## non-polar orthorhombic (Pbcn) HfO2 with Ca on 3.12% of the cation sites, compensating vacancies on 1.56% of the O sites and uncompensated vacancies on 3.12% of the O sites, stress-free, one quasi-random Hf31CaO61 cell
r²SCAN+rVV10 results
mean Bader charge of Ca: 1.58 e
mean Bader charge of Hf: 2.65 e
mean Bader charge of O: -1.37 e